DFT results

Hf4Mn (I4/m), (110) surface, 10.9 Å film by LDA => work function Φ 3.9 eV
La<sub>2</sub>Pt<sub>4</sub>ZnGa<sub>3</sub> (P-4m2), neutral v<sub>Ga</sub> (5-fold site), 30-atom cell by PBEsol => density of states N(E) averaged over approximately E<sub>F</sub> ± 0.4 eV 0.599 states/eV per atom